formula  space group  theory  hole effective mass (harmonic mean over directions) [m0]
CdGaAlTe₄  C2  DFT-PBEsol  0.248